Calculated properties

[PBE0] PbN3Cl in P2_1/m: calculated smallest direct gap = 4.523 eV
[GGA-PBEsol] CaMg3PAsI2 in Pm: formation energy = -1.01 eV per atom